Within r²SCANh, BiTlSe$_3$ in R3m, No. 160 is found to have a computed E$_g$ of 0.8 eV.

CsIn$_4$I$_5$ in I4/m, No. 87 was studied in HISS+SOC, where its computed E$_g$ equals 2.5 eV.

Within mBJ, LaPbSbO$_6$ in P312, No. 149 (pressure: 15 GPa) is found to have a computed E$_g$ of 3.8 eV.

MgZnGe2As4 in I-4 was studied in HISS, where its computed E$_g$ equals 1.6 eV.

NbNi$_4$Ga in C2/m, No. 12 (biaxially strained by +2% in the (010) plane) was studied in PBEsol, where its computed E$_g$ equals 0.0 eV.

Within vdW-DF-C09, ordered Mg$_{0.5}$Cd$_{0.5}$S$_{0.5}$Te$_{0.5}$ in P3m1, No. 156 is found to have a computed E$_g$ of 0.7 eV.

Within r²SCAN+rVV10, ordered LiMg$_{0.5}$Zn$_{0.5}$N in R3m, No. 160 is found to have a computed E$_g$ of 1.9 eV.

MoSi2-type Au$_2$Al was studied in SOGGA, where its computed E$_g$ equals 0.0 eV. As measured, Au2Al (phase not stated) has a band gap of 0 eV (metallic, no gap).

WSTe in P$\bar{3}$m1, No. 164 was studied in optB88-vdW, where its computed E$_g$ equals 0.0 eV.

Within PBEsol0, RbCrS$_2$ in R3m, No. 160 (biaxially strained by +2% in the (10$\bar{1}$0) plane) (remark: doubtful: the step to a band edge, which was taken from another method's bands, may not hold here) is found to have a computed E$_g$ of 3.0 eV.

Within HISS, MgAu$_3$B in Amm2, No. 38 (in the MgRh$_3$B lattice) is found to have a computed E$_g$ of 0.0 eV.

Within HSE06, ZrO$_2$ in Pca2$_1$, No. 29 (biaxially strained by -0.5% in the (010) plane) is found to have a computed E$_g$ of 5.5 eV. Measurements on unstrained ZrO2 (phase not stated) find a band gap of 5.8 eV (indirect).